First-principles data

PBEsol on r²SCAN+rVV10 geometries gives a free-standing (111) slab of monoclinic (P21/c) Hf0.5Zr0.5O2 with 2 cation layers (alternating Hf/Zr layers, coverage of 4 H2O per 49 Å² surface cell on each side) (remark: the same calculation in r2SCAN+rVV10 missed its lab check) a surface energy (mean of both faces, relative to the crystal and free H2O at 0 K) of -0.2 J/m2 and a [E(slab + n H2O) − E(bare slab) − n E(H2O)]/n of -1.187 eV. r²SCAN+rVV10 gives a free-standing (111) film of 5 cation layers cut from monoclinic (P21/c) HfO2 (with 3 H2O taken up on each face per 49 Å² cell) (remark: this method missed its lab check) a surface energy (mean of both faces, relative to the crystal and free H2O at 0 K) of 0.1 J/m2 and a [E(slab + n H2O) − E(bare slab) − n E(H2O)]/n of -1.621 eV. LDA on rescaled PBEsol geometries gives the crystal surface cut parallel to the (2 2 -1) plane of WSi2 (C11b structure, unreconstructed, vicinal to (110), lowest-energy edge termination in PBEsol at midway chemical potentials, whose least coordinated atom is Si with 5 neighbours, with 1 more Si atom per period than the crystal and its terraces would have) (remark: not checked against measurements) a surface energy (chemical potentials midway between the pure elements' limits) of 2.6 J/m2. PBEsol on r²SCAN+rVV10 geometries predicts that a free-standing (0001) film of 10 cation layers cut from layered hexagonal (P63/mmc) ZnO (hkl relative to a 3.4 Å × 3.4 Å × 4.4 Å cell, unpassivated) (remark: not checked against measurements) has a surface energy (mean of both faces) of 0.5 J/m2, an energy referenced to the bulk hexagonal wurtzite (P63mc) crystal of 181.6 meV per cation, an energy of the crystal that it was cut from relative to the bulk wurtzite (P63mc) phase of 122.7 meV per cation and a size of the vacuum-level shift from one face to the other of 0.00 eV. one-shot HSE06 on r²SCAN+rVV10 orbitals and geometries gives a free-standing ZrO2 slab (parent phase: antipolar orthorhombic Pbca, orientation: (100), cation layers: 6) (indices referred to a 10.1 × 5.3 × 5.1 Å cell, in-plane lattice parameters optimized, as-cut areas used, clean surfaces) (remark: not checked against measurements) a surface energy (mean of both faces) of 1.7 J/m2, a ΔE vs. bulk monoclinic (P21/c) of 537.0 meV per cation and an E_rel of the parent crystal (reference: bulk monoclinic P21/c) of 54.5 meV per cation. one-shot HSE06 on r²SCAN+rVV10 orbitals and geometries predicts that an unsupported 5-cation-layer slab model of the brookite TiO2 (001) surface (hkl relative to a 9.2 Å × 5.4 Å × 5.1 Å cell, unpassivated) (remark: not checked against measurements) has a surface energy (mean of both faces) of 0.9 J/m2. RPBE//rev-vdW-DF2 predicts that a (1 1 1)-oriented Al3Sc surface (Pm-3m) (remark: not checked against measurements) has a surface energy of 1.1 J/m2. r²SCAN+rVV10//rev-vdW-DF2 predicts that a (2 1 1)-oriented IrAl surface (Pm-3m) (remark: not checked against measurements) has a surface energy of 2.7 J/m2. LDA on r²SCAN+rVV10 geometries gives a substrate-free cubic CeO2 film (Fm-3m fluorite phase, (110) orientation, 8 cation layers) (2 substitutional (NH)_O per 42 Å² of each surface) (remark: not checked against measurements) a surface energy (mean of both faces, relative to the crystal and free NH3 and H2O at 0 K) of 2.3 J/m2, an energy relative to the bulk cubic (fluorite, Fm-3m) phase and free NH3 and H2O at 0 K of 737.5 meV per cation and a reaction energy relative to the bare film per O replaced by NH, with NH3 consumed and H2O released (negative if favorable) of 1.207 eV. r²SCAN on r²SCAN+rVV10 geometries gives free-standing wz-GaN(10-10) (bulk space group P6_3mc, thickness of 3 cation layers) (bare surfaces) (remark: not checked against measurements) a surface energy (mean of both faces) of 1.8 J/m2, an energy referenced to the bulk hexagonal wurtzite (P63mc) crystal of 634.6 meV per cation and a size of the vacuum-level shift from one face to the other of 0.00 eV. rev-vdW-DF2 gives a (1 3 1)-oriented ScSi surface (Cmcm) (outer planes as cut: Sc/Si/Si/Sc at depths of 0.0/0.3/0.4/0.7 Å, axes: 4.0 × 9.9 × 3.7 Å) (remark: not checked against measurements) a surface energy of 1.7 J/m2. Measurements on Al (Fm-3m) find a mean surface energy of 0.98 J/m² (solid-vapor surface). r²SCAN+rVV10 on rescaled PBEsol geometries gives a (1 1 1)-oriented Al surface (Fm-3m) (assuming the surface does not reconstruct) (remark: not checked against measurements) a surface energy of 1.1 J/m2.